Calculated properties

* Si-terminated HfSi(210) slab (bulk axes b < c < a) with adsorbed cyclic CH(SiI₃)CHCHCHCH: detailed balance with unit sticking on rev-vdW-DF2 (remark: this method missed its lab check on binding energies) log10 of the rate constant for desorption in s⁻¹ at 200 °C -8.5, log10 of the rate constant for desorption in s⁻¹ at 300 °C -3.8, log10 of the rate constant for desorption in s⁻¹ at 400 °C -0.5
* rearranged form of bare β-Si3N4(0001), one impact of a neutral 50 eV Ar atom, incident along the normal, aimed at a point 0.1 Å from the highest atom, which is N, on a line that passes 0.10 Å from N at the top and 1.47 Å from Si 0.6 Å below the top, slab at 0 K, at the moment of the greatest force on the projectile: PBEsol on r2SCAN geometries (remark: not checked against measurements; one trajectory, not a mean) potential energy relative to the slab at rest and the projectile at infinity 16.70 eV
* bare (0001)-oriented ruthenium surface, C atom (bonded to 2 H and 2 C, and to Ru of the surface) of intact adsorbed CpH, coverage 0.99 × 10¹⁴ cm⁻²: r2SCAN on r2SCAN+rVV10 geometries ground-state Bader charge of C -0.02 e, final-state Bader charge of C, including the core-hole charge -1.07 e, Bader electron gain ΔN of the adsorbate in response to core ionization (overestimates the transferred charge) 0.69
* α-cristobalite SiO2(101) with 4.9 single silanols per nm², reaction Ga-O-H* + Sn(NMe2)4 → Ga-O-Sn(NMe2)3* + HNMe2 (next cycle's ligand exchange; following O-H* + GaMe3 → O-GaMe2* + CH4 and then O-GaMe2* + H2O → O-GaMe(OH)* + CH4 and then O-GaMe(OH)* + H2O → O-Ga(OH)2* + CH4; the grafted Ga is bonded to one O and one OH of the surface), 1.63 nm² cell: HSE06-D3(BJ)//r2SCAN+rVV10 (remark: the starting surface has a lower form) calculated HOMO–LUMO gap of the thin slab before reaction (including surface states) 7.13 eV, position of the slab's highest filled level on the vacuum scale prior to the reaction step -8.66 eV, slab LUMO energy relative to vacuum before the reaction step -1.53 eV, calculated thin-slab band gap including surface states at the transition state 4.36 eV, calculated thin-slab band gap including surface states after the reaction and removal of any gaseous product 4.33 eV, vacuum-referenced highest occupied level of the reacted slab once any volatile product has desorbed -6.10 eV